Mg2ScSn in P4/mmm, No. 123 / LDA / elastic constant C13 31.23 GPa / elastic constant C33 114.9 GPa / elastic constant C44 53.62 GPa / Poisson's ratio (Hill average) 0.206 / longitudinal speed of sound in a polycrystal 5.493 km/s / transverse speed of sound in a polycrystal 3.342 km/s
half-Heusler TiPtGe in F-43m, +3% biaxial strain in the (110) plane / r2SCAN / density 9.642 g/cm³ / mean distance to the nearest neighbour 2.580 Å / shortest distance from Pt to its first shell of neighbours 2.579 Å / longest distance from Pt to its first shell of neighbours 2.632 Å / strain normal to the (110) plane -2.585 %